Computed values

DFT (LDA) predicts that cubic Al4AsP3 in P-43m, No. 215 has a conduction-band effective mass of 0.29 m_0.
DFT-PBE predicts that NaLi2S3 in Amm2 (remark: doubtful: the gap is so narrow that the bands may be inverted) has a conduction-band effective mass of 0.30 m_0.
revPBE+D3 gives monoclinic ZnCdBe2Te4 in Cm, No. 8 a conduction-band effective mass of 0.17 m_0.
r2SCAN+rVV10 predicts that a sheet of 2H-MoTe2 in P63/mmc (3 layers) (remark: doubtful) has a conduction-band effective mass of 0.54 m_0.
rev-vdW-DF2 predicts that α-molybdic anhydride has a conduction-band effective mass of 0.93 m_0.
DFT (LDA) predicts that a 2D sheet of thallium monofluoride-I in P4/nmm, No. 129 (2 ML) has a conduction-band effective mass of 0.41 m_0.
DFT-PBEsol predicts that rhombohedral Al2InYO6 in R3, No. 146 has a conduction-band effective mass of 0.37 m_0.
rev-vdW-DF2 gives a 2D sheet of tetragonal Pb3CdO4 in P4mm, No. 99 (layer count 1) a conduction-band effective mass of 0.54 m_0.
r2SCAN+D3(BJ) gives monoclinic TiZnAs2S8 in C2, No. 5 (remark: doubtful) a conduction-band effective mass of 1.03 m_0.
PBE+D3(BJ) gives SnZnSe2 in R3m a conduction-band effective mass of 0.34 m_0.
r2SCAN+D4 predicts that monoclinic BiSb3Se2Te4 in Cm, No. 8 (remark: doubtful: the gap is so narrow that the bands may be inverted) has a conduction-band effective mass of 0.12 m_0.
DFT (LDA) gives a 2D sheet of α-germanium(II) sulfide (2 ML) (remark: doubtful) a conduction-band effective mass of 0.39 m_0.
DFT-PBE gives Mg7CdZn2S6Se4 in P1 a conduction-band effective mass of 0.20 m_0.
mBJ gives CsLi2AuS2 in C2/m (remark: doubtful) a conduction-band effective mass of 0.64 m_0.
rev-vdW-DF2 gives a 2D sheet of monoclinic SnPbS2 in P2_1/m, No. 11 (3 ML) (remark: doubtful: the cells may differ in a second way, such as a distortion that only some of them made, so their differences needn't come from the stated change) a conduction-band effective mass of 0.24 m_0.
mBJ predicts that Ge2BiSbSe5 in Cm has a conduction-band effective mass of 0.20 m_0.
DFT (LDA) gives a 2D sheet of rhombohedral dibismuth triselenide in R-3m, No. 166 (layer count 1) a conduction-band effective mass of 0.11 m_0.
r2SCAN+D3(BJ)-ATM gives monoclinic TiSiN2O in P2_1, No. 4 (remark: doubtful) a conduction-band effective mass of 4.48 m_0.
rev-vdW-DF2 gives cubic Zn3MgSe4 in P-43m, No. 215 a conduction-band effective mass of 0.10 m_0.
mBJ gives triclinic GaInP2N4O2 in P1, No. 1 a conduction-band effective mass of 0.47 m_0.
BLYP+D3 predicts that monoclinic Si2GeO6 in C2, No. 5 has a conduction-band effective mass of 0.56 m_0.
PBE+D3 predicts that rhombohedral ZnMgSe2 in R3m, No. 160 has a conduction-band effective mass of 0.13 m_0.
PBE+D3(BJ) predicts that rhombohedral Hf3S5Te in R3, No. 146 has a conduction-band effective mass of 0.52 m_0.
mBJ predicts that tetragonal BiNaO2 in I4_1/amd, No. 141 has a conduction-band effective mass of 0.34 m_0.